LaAgO3 (Pm-3m) (at 10 GPa) was studied in DFT (PBE), where its volume per atom equals 13 Å^3/atom.